ordered Ta0.5Nb0.5Co [P2_1/m, No. 11], (010) facet, slab thickness = 7.8 Å
functional: vdW-DF2
work function: 4.14 eV

Sc5As4S [I4/m], (110) surface, 12.0 Å film
functional: r2SCAN
work function: 3.90 eV

SrRuGa, (101) film, about 8 Å thick (on the ordered crystal's own axes)
functional: HSE06
remark: doubtful: this k-mesh is coarse for a metal
work function: 3.46 eV

Na2PdCl6, neutral Na-on-Pd antisite defect (Na_Pd) in a sheet, 36-site supercell
functional: optB86b-vdW
work function: 7.80 eV

VP4 [C2/c], (001) surface, 8.1 Å film
functional: MS1
work function: 5.11 eV

Sc3SeS2 [Immm, No. 71], (001) facet, slab thickness = 11.1 Å
functional: r²SCAN+SOC
work function: 2.84 eV

MoCr4 [I4/m, No. 87], (100) facet, slab thickness = 6.5 Å
functional: HSE06
work function: 4.48 eV

Rh4Zn3Sb [I4/mmm, No. 139], (100) facet, slab thickness = 8.6 Å
functional: LDA
work function: 4.66 eV

Y2PtIn [P4/mmm, No. 123], (110) facet, slab thickness = 10.0 Å
functional: HISS
work function: 3.39 eV

Sn2MnTe4 [C2/m, No. 12], (100) facet, slab thickness = 13.5 Å
functional: PBEsol
work function: 4.42 eV

Ti2Nb3N5 [C2/m, No. 12], (001) facet, slab thickness = 19.4 Å
functional: r²SCAN+D3(BJ)-ATM
work function: 3.16 eV

Ru3Ga2Al [Cmmm], (100) surface, 8.4 Å film
functional: r2SCAN
work function: 4.72 eV

MgAgBi [P4/nmm, No. 129], (001) facet, slab thickness = 6.9 Å
functional: LDA
remark: doubtful
work function: 3.63 eV

Fe2Pd8Sb [C2/m, No. 12], (001) facet, slab thickness = 11.8 Å
functional: PBEsol
work function: 4.61 eV

MnFeS2 [P-4m2, No. 115], two-dimensional (2D) nanosheet, 1 monolayer
functional: r²SCAN+SOC
remark: doubtful
work function: 5.34 eV

ordered Ba0.5Sr0.5F [R-3m, No. 166], (11-20) facet, slab thickness = 4.4 Å
functional: PBEsol
work function: 2.13 eV

L12 Cu3Zn, (111) facet, slab thickness = 6.3 Å
functional: AM05
work function: 4.63 eV

TiIrPdCu [F-43m, No. 216], (110) facet, slab thickness = 4.3 Å
functional: r2SCAN
remark: doubtful: the cells may differ in a second way, such as a distortion that only some of them made, so their differences needn't come from the stated change
work function: 4.57 eV

IrSbAs [P2_1/c, No. 14], (001) facet, slab thickness = 14.7 Å
functional: HISS
work function: 4.78 eV

YCuIn [P-62m, No. 189], (10-10) facet, slab thickness = 6.4 Å
functional: HISS
work function: 3.25 eV

Hf6MnZn5 [Immm], (001) surface, 20.5 Å film
functional: vdW-DF-cx
work function: 3.89 eV

ScBN2 [C2/m, No. 12], (001) facet, slab thickness = 4.9 Å
functional: rev-vdW-DF2
work function: 4.85 eV

MgHfZrPd [P4mm, No. 99], (110) facet, slab thickness = 6.9 Å
functional: PBEsol
work function: 3.86 eV

Ta3Pt4 [I4/mmm, No. 139], (110) facet, slab thickness = 11.9 Å
functional: HSE06
work function: 4.92 eV